First-principles data

PBEsol gives the (101) surface of Y2NiAl4Si2 [I4/mmm] (8.0 Å film) a surface energy per unit area of 1.53 J/m².
r2SCAN gives the (100) surface of Cs2PtF4Cl2 [I4/mmm] (7.0 Å film) a surface energy per unit area of 0.18 J/m².
LDA predicts that the (1 0 1) facet of Hg2SiTe4 [I-42m, tetragonal] (film thickness 16.7 Å) (remark: doubtful: it includes the strain energy of another functional's geometry) has a surface energy per unit area of 0.24 J/m².
HSE12s gives the (1 0 0) facet of YZn2Ga2 intermetallic [P4/nmm, tetragonal] (film thickness 4.1 Å) (remark: doubtful: it includes the strain energy of another functional's geometry) a surface energy per unit area of 1.09 J/m².
r2SCAN predicts that the (1 0 0) facet of TaNb5W2 intermetallic [I4/mmm, tetragonal] (film thickness 9.1 Å) has a surface energy per unit area of 2.52 J/m².
r2SCAN+SOC gives the (11-20) facet of lanthanum zinc silicide LaZnSi [P-6m2, hexagonal] (film thickness 10.4 Å) a surface energy per unit area of 1.35 J/m².
r2SCAN gives the (1 1 0) facet of IrBi2 intermetallic [C2/m, monoclinic] (film thickness 7.8 Å) (remark: doubtful: it includes the strain energy of another functional's geometry) a surface energy per unit area of 0.86 J/m².
PBEsol predicts that the (1 0 0) facet of YRh2Zn4 intermetallic [P42/mnm, tetragonal] (film thickness 7.4 Å) has a surface energy per unit area of 1.67 J/m².
PBEsol predicts that the (110) surface of ScIrGa2 [Cmcm] (7.7 Å film) has a surface energy per unit area of 1.89 J/m².
HSE06 gives the (1 0 0) facet of Ga4GeSb2Te [I-42m, tetragonal] (film thickness 15.1 Å) a surface energy per unit area of 0.79 J/m².
r2SCAN predicts that the (0 1 0) facet of Ga3PAs2 [Cmc21, orthorhombic] (film thickness 10.2 Å) has a surface energy per unit area of 0.62 J/m².
r2SCAN+rVV10 predicts that the (110) surface of Fe4Co5 [I4/mmm] (11.9 Å film) has a surface energy per unit area of 2.80 J/m².
PET-OMAD-S (machine-learned potential) predicts that the (10-10) facet of Pt3GeBi5 [P31m, trigonal] (film thickness 11.4 Å) has a surface energy per unit area of 0.69 J/m².
HSE06 predicts that the (1 0 0) facet of MgAuZn2 intermetallic [I-4m2, tetragonal] (film thickness 8.1 Å) (remark: doubtful: it includes the strain energy of another functional's geometry) has a surface energy per unit area of 0.94 J/m².
PBEsol gives the (11-20) surface of HfPd2P2 [P-3m1] (7.8 Å film) a surface energy per unit area of 1.31 J/m².
r2SCAN gives the (0 0 1) facet of titanium tantalum oxide TiTaO4 [P2/c, monoclinic] (film thickness 5.0 Å) a surface energy per unit area of 1.30 J/m².